First-principles data

[Hf(C₅H₇O₂)(OH)(H₂O)₄]²⁺ complex in water, pentagonal bipyramidal, singlet, ligand bound by 2 carbonyl O; ligand, in any protonation state: acetylacetonate by B3LYP-D4/C-PCM with no outer waters => shortest bond length from Hf to the ligand's carbonyl O 2.115 Å, longest bond length from Hf to the ligand's carbonyl O 2.126 Å, bond length from Hf to hydroxide 1.925 Å, shortest bond length from Hf to water 2.260 Å, longest bond length from Hf to water 2.305 Å